| compound | symmetry | case | method | remark | result |
|---|---|---|---|---|---|
| Cl dopant at the O site of amorphous In-Zn-O with cation ratio In:Zn = 1:2 | - | EF at the conduction band edge, referenced to half the total energies of Cl2 and O2 | DFT-r2SCAN | a learned potential made the glass; not checked against measurements; some of its traps are shallow in r2SCAN, and may ionise in a larger cell | standard deviation of the formation energy over sites, charge state -1 0.87 eV |
| IGZO | P2/m | Sb atom occupying a Ga lattice site (Sb_Ga), Ga and Zn ordered in rows, charge +2, atom: Zn with 5 O at 1.93 to 2.46 Å, 3.3 Å from the defect | PBEsol ΔSCF on r2SCAN geometries | such values missed their lab check, which had only other elements | ΔEB(Zn 2p) relative to the perfect crystal 0.95 eV |
| Rb–Cs pair (neutral atoms, isolated) | - | lowest state found, referenced to the free atoms | scalar-relativistic r2SCAN | not checked against measurements | two-body interaction energy at 0.35 Å separation 7987.9 eV; two-body interaction energy at 0.4 Å separation 5477.7 eV; two-body interaction energy at 0.45 Å separation 3902.7 eV; two-body interaction energy at 0.5 Å separation 2889.9 eV; two-body interaction energy at 0.6 Å separation 1690.0 eV; two-body interaction energy at 0.7 Å separation 1009.4 eV |
| α-Al2O3 | R-3c | Ru on Al's site, net spin 1 μB at charge -2 and 2 μB at charge -3, in a metastable form at charge -2 | DFT-r2SCAN | one charge is never the lowest (negative U); such energies were too low in their lab check | Franck-Condon photoionization energy for electron release from charge -3 2.46 eV; vertical emission energy for recombination of a valence band hole with the defect in charge state -3 4.69 eV |
| amorphous In-Ga-Zn oxide (In:Ga:Zn = 1:1:2) | - | O atom (bonded to 2 In and 1 Zn; 3.61 Å from the defect) at interstitial H (charge -1; as a hydroxyl; nearest metals Zn at 2.3 Å, Zn at 2.4 Å, In at 2.5 Å, Ga at 2.6 Å and Ga at 2.8 Å) | DFT-r2SCAN | not checked against measurements; a learned potential made the glass; it may ionize in a larger cell; metals trap two of the electrons, and in HSE06 such forms are almost never as stable as charge +1; without the cell's charged background, about 0.2 eV higher per unit of positive charge; with the core hole its sign may differ | O 1s binding energy shift without final-state effects, relative to the O average in the defect-free film -0.21 eV; initial-state oxygen 1s core-electron binding energy minus that of the same atom without the defect -0.27 eV |
| Si(110), with one H on each top Si atom | - | C atom (in C5H9O2; bonded to H, O and 2 C) of reacted acetylacetone (enol) (turned into C5H9O2 (with H from the slab, on Si)), coverage 0.80 per nm² | r2SCAN on r2SCAN+rVV10 geometries | other products may be lower | Bader charge on C in the ground state 0.49 e; final-state partial charge on C from Bader analysis, including the charge of the core hole -0.62 e; core-hole-induced increase in the adsorbate's Bader electron count (overestimates CT) 0.17 |
| amorphous 1:3:6 indium-gallium-zinc oxide | - | O atom (bonded to 2 Ga and 2 Zn; 2.96 Å from the defect) at interstitial H (charge -1; as H on metal; nearest metals Zn at 1.7 Å, In at 1.9 Å, Zn at 2.8 Å, Zn at 2.9 Å and Zn at 3.2 Å) | DFT-r2SCAN | such values missed their lab check; a learned potential made the glass; usually not the lowest form at this charge | ¹⁷O quadrupolar coupling constant C_Q 2.78 MHz; ηQ 0.20 |
| antipolar orthorhombic (Pbca) Hf0.5Zr0.5O2 with La on 6.25% of the cation sites, Si on 3.12% of the cation sites and compensating vacancies on 1.56% of the O sites | - | stress-free, one quasi-random Zr15Hf14La2SiO63 cell | r2SCAN+rVV10 | - | effective coordination number of Si 4.0; mean bond length around Si 1.682 Å; effective coordination number of O 3.2; mean bond length around O 2.111 Å |
| gas-phase reaction ReCp(CO)2(N2) → ReCp(CO)2 + N2 | - | - | a collision-limit estimate on CCSD(T)//PBE0-D3(BJ) | not checked against measurements | upper limit of log10 k∞ (k∞ in s⁻¹) at 200 °C 2.2; upper limit of log10 k∞ (k∞ in s⁻¹) at 300 °C 4.9; upper limit of log10 k∞ (k∞ in s⁻¹) at 400 °C 6.8 |
| α-cristobalite SiO2(101) with 4.9 single silanols per nm² | - | surface Si atom (bonded to 3 O, and to F of the adsorbate; 1.8 Å below the adsorbate-free surface's top heavy atom) beside reacted PF5 (split into F4HOP (with OH from the slab, with no bond to the surface) and F (on Si)), coverage 0.61 per nm² | PBEsol ΔSCF on r2SCAN+rVV10 geometries | its lab check passed, but had no case like this; other products may be lower | Si 2p3/2 binding energy (referenced to the vacuum level of the adsorbate-free surface, calibrated to one measured line) 108.79 eV; Si 2p3/2 CLS relative to the substrate component 0.39 eV |
| beta-silicon nitride | - | Al-vacancy pair (Al_Si–V_N), charge +1, spin 1/2, on the N site with 3 Si at a mean 1.73 Å, about Cs symmetry, nucleus: N with 3 Si at 1.69 to 1.77 Å, 1.69 Å from the atom with the most spin | r2SCAN on HSE06 geometries | this charge is never the stable one | ¹⁴N nuclear quadrupole coupling constant -1.99 MHz; net unpaired spin inside the atomic Voronoi polyhedron 0.046 electrons |
| asymmetric 45° (-3 0 -1)/(5 -3 4) GB in C11b-WSi2 | - | - | DFT-PBEsol | not checked against measurements | grain boundary energy (γgb) 2.03 J m-2 |
| gaseous Nb(O)H | - | name: hydridooxoniobium | B2GP-PLYP-D3(BJ)//ωB97X-D3(BJ) | not checked against measurements; a ground state's spin is unsure | adiabatic electron affinity EA_ad 0.97 eV; VDE (anion) 1.10 eV |
| gas-phase reaction Al(CH2CHCH2)(CH3)2 → AlH(CH3)2 + CH2CCH2 | - | - | PBE0-D3(BJ) | the same calculation in ωB97M-V missed its lab check | 298 K enthalpy of reaction 186.3 kJ/mol; ΔS_rxn (298 K, 1 bar) 163 J/(mol K) |
| single Rh atom on freestanding InSe monolayer with one Se vacancy in the top Se layer | - | landing site when arriving from above, periodic 63-atom sheet | r2SCAN+rVV10 | - | HOMO energy relative to the vacuum level on the atom's side -6.03 eV; bottom empty electronic level, measured from the vacuum level on the side where the atom sits -5.44 eV |
| CH3CHO* → CH3CO* + H* on Ru(10-15) | - | - | rev-vdW-DF2 | - | C–H distance in the transition state, breaking bond 1.53 Å; ν‡ (magnitude of the imaginary frequency, fixed slab) 550 cm^-1; total net Bader charge of the adsorbed species in the TS geometry -0.40 e; E_ZPE(TS) − E_ZPE(IS) -0.10 eV |
| the reaction TiCpCl3(g) + 7/6 Si3H8(g) → TiSi2(s) + CpH(g) + 3/2 SiCl2(g) + 25/6 H2(g) | - | - | ωB97M(2) with measured sublimation enthalpies and rev-vdW-DF2's formation energy of the solid | the same calculation in ωB97M-V missed its lab check | ΔH_rxn(298 K) 1.98 eV |
| amorphous HfO2 with 6.7 OH per nm² | - | reaction Hf(NEtMe)4 → HfC12H32N4(H)* (in which the surface's O-H bond parts, with what it took from the surface in brackets; Hf(NEtMe)4 = tetrakis(ethylmethylamido)hafnium) at a full inhibitor layer of aniline (bound by aniline + OH* → C6H6N* + H2O; 4.2 per nm²), less one molecule per cell,, 1.19 nm² cell | r2SCAN+rVV10 | one patch of a glass that a learned potential made | Bader charge on the reacting O atom in the transition state -1.31 e; Bader charge on the reacting H atom in the transition state 0.58 e; Bader charge on the reacting Hf atom in the transition state 2.40 e; Bader charge on the reacting N atom in the transition state -1.22 e |
| SiBr3⁺ + SiBr3 + 2e⁻ channel in electron ionization of gaseous Si2Br6 | - | parent molecule: hexabromodisilane | PBE0-D3(BJ)//ωB97X-D3(BJ) | not checked against measurements | minimum energy thermochemically required for the reaction at 0 K 10.72 eV |
| amorphous SiCN:H with a hydrogen content of 21 at.% (simulation cell Si46N32C26H28) | - | reaction Si-N + H2O → Si-OH + H-N of one molecule with one Si-N bond, averaged over 3 representative bonds | r2SCAN on r2SCAN+rVV10 geometries | the same calculation in r2SCAN+rVV10 missed its lab check on reaction energies; the glass is a bond-switching model; this glass's gap and easiest reactions may be those of defects; many such bonds gave no path; at some sites the attacked bond doesn't fully break | reaction energy ΔE referenced to the isolated molecule and the bare glass, negative if favorable 1.18 eV |
| SiO2 on fully strained Si0.75Ge0.25(001) (a∥ = a_Si) | - | Si dangling bond (backed by two Si and one Ge, a model of the Pb1 centre) near the interface, 1.0 Å into the Si0.75Ge0.25 from interface 1, total charge -1, reaction: Si-H + H in a bond of the channel → bare Si + H2 | HISS | one path at one site in one model; the bonds that change differ from those named; the same calculation in HSE06 missed its lab check | energy of the transition state relative to the neutral dangling bond alone, H2 in the gas and an electron at the conduction edge of Si0.75Ge0.25 1.33 eV |
| a-Si2N2O | - | reaction Si-N + H2 → Si-H + H-N of one molecule with one Si-N bond, lowest among the bonds of this kind examined | r2SCAN on r2SCAN+rVV10 geometries | the same calculation in r2SCAN+rVV10 missed its lab check on reaction energies; a learned potential made the glass | reaction energy ΔE referenced to the isolated molecule and the bare glass, negative if favorable -0.65 eV |
| wurtzite aluminum nitride | P63mc | C-vacancy pair (C_N–V_N), charge +1, spin 1/2, about Cs symmetry, nucleus: Al with 3 N at 1.84 to 1.90 Å, 3.42 Å from the atom with the most spin | DFT-HSE06 | the isotropic part lacks core polarization | smallest-magnitude principal value of the ²⁷Al hyperfine tensor 35.8 MHz; intermediate-magnitude principal value of the ²⁷Al hyperfine tensor 36.7 MHz; principal ²⁷Al hyperfine coupling of largest magnitude 60.1 MHz |
| O-deficient site (V_O) with added N close to the a-SiO2/a-InGaZnO4 interface | - | 6.4 Å into the a-InGaZnO4 from interface 1 | DFT-HSE06 | one site in one model | integrated spin density in charge state -1 0.00 Bohr magnetons; closest-neighbor bond length of the N atom, to Ga, charge state -1 1.883 Å; IAO charge of the N atom, charge state -1 -1.09 e |
| clean (100) surface of TiN | - | reaction Mo(NtBu)2(NMe2)2 → Mo(NtBu)2(NMe2)* + NMe2* (Mo(NtBu)2(NMe2)2 = bis(tert-butylimido)bis(dimethylamido)molybdenum) at a full inhibitor layer of bis(dimethylamino)dimethylsilane (bound by SiMe2(NMe2)2 → SiC4H12N* + C2H6N*; 1.1 per nm²), less one molecule per cell,, 1.78 nm² surface unit cell | rev-vdW-DF2//r2SCAN+rVV10 | not checked against measurements | reaction energy with the products still adsorbed, referenced to the separated reactants -2.69 eV |
| chain-C6 adsorbed on Ir(211) | - | chain-C6: a chain of bare carbon atoms | rev-vdW-DF2 | - | Bader charge on the adsorbate (net) -1.33 e; work function change upon adsorption at one adsorbate per 1.09 nm² -0.02 eV; top harmonic vibrational frequency of the adsorbed species 1270 cm^-1 |
| LuRhGe | Pnma | r2SCAN structure, axes b < a < c | r2SCAN with spin–orbit coupling | - | areal ballistic conductance for transport normal to the (111) plane 0.336 ×10¹⁵ S/m² |
| amorphous In-Ga-Zn oxide (In:Ga:Zn = 3:1:2) | - | In atom (neighbours O at 2.05, 2.11, 2.17, 2.21 and 2.25 Å; nearest metal Zn at 3.09 Å; 4.68 Å from the defect) at an O vacancy (charge +1; the missing O was bonded to 2 In, 1 Ga and 1 Zn; nearest metals In at 1.7 Å, In at 1.9 Å, Ga at 2.2 Å, Zn at 3.0 Å and Ga at 3.4 Å) | HSE06 on r2SCAN geometries | a learned potential made the glass; it may ionize in a larger cell; this form is never the stable one in HSE06 | s-like net spin within the atom's PAW radius 0.002 electrons; atomic p spin population (PAW sphere) 0.000 electrons; d-orbital spin population in the atom's PAW sphere 0.000 electrons |
| gaseous SnCl4(PH3) | - | name: tetrachloro(phosphine)tin | ωB97M-V without VV10//ωB97X-D3(BJ) | not checked against measurements | static isotropic electronic polarizability α_iso 18.4 Å³ |
| ε-ZrH2 | I4/mmm | r2SCAN structure | HSE06 + Boltzmann transport with a constant mean free path | the same calculation in r2SCAN missed its lab check | apparent carrier conc. n_Hall at 295 K (from magnitude of avg. RH) 1.52 ×10²² cm⁻³; μH(295 K) per nm of mean free path 2.12 cm²/Vs |
| 5-atom Au cluster on a θ-TaN(0001) slab whose next N plane is replaced entirely by NH | - | unreacted adsorbed state | r2SCAN+rVV10 | this method missed its lab check; a larger cell may hold a lower, longer shape; the program warned about an electronic state; the slab's magnetism may be an artefact; an idealized termination | energy of the heaped or upright form less the flat-lying form 0.37 eV |
| vacancy-compensated Ba-doped ZrO2 (monoclinic, P21/c) with 3.12% Ba on cation sites and 1.56% vacancies on O sites | - | lattice-matched to the polar phase's (001) plane under +3% biaxial strain, own minimum-energy orientation, cation disorder from a single Zr31BaO63 SQS | DFT-r2SCAN | not checked against measurements | one third of the trace of the static dielectric tensor at fixed strain 21.1; εzz(0) at fixed strain, z along the film normal, long and twofold axes perpendicular to z 22.7; average high-frequency dielectric constant ε∞ 4.81; lowest principal low-frequency permittivity at constant strain, electronic plus ionic 18.1; intermediate principal component of the static permittivity tensor (clamped) 22.4; ε_max^S (static, largest principal value) 23.0 |